Simulation summary

Crystal & Space group & Method & Result \\
\hline
Cu3Co2Pt & P-6m2 & HSE06 hybrid DFT & min. optical phonon freq. at Γ (imag. as negative) -67.33 cm^-1 \\
NbFePt2 & P4/mmm & r²SCAN+rVV10 & atomic volume 15 Å³ per atom \\
LaBaNaBr6 & P3 & WC & atomic volume 30 Å³ per atom \\
Cr3VB8 & P6/mmm & MACE-MPA-0 (machine-learned potential) & elastic stiffness coefficient c44 161.0 GPa; max. Γ phonon freq. (computed cell) 943.7 cm^-1; formation energy referenced to the P6/mmm phases of VB2 and CrB2 -15.61 meV atom⁻¹; νH 0.196; vL (polycrystal) 9.862 km s⁻¹; aggregate shear-wave velocity VS 6.066 km s⁻¹ \\
Mo2VTiN2 & Imm2 & PET-OMAD-S (machine-learned potential) & min. optical phonon freq. at Γ (imag. as negative) 181.3 cm^-1 \\
TiSc4C4 & I4/m & MACE-MPA-0 (machine-learned potential) & atomic volume 14 Å³ per atom \\
YZrFeAl3 & R3m & HSE06 hybrid DFT & average DOS within approximately ±0.2 eV of the Fermi level 0.521 states/eV per atom; spin polarisation of the electronic states near the Fermi level -9.60 %; maximum local spin moment 3.267 μB \\
GaAg2SrSi & C2 & HSE06 hybrid DFT & calculated E_gap 0.0 eV \\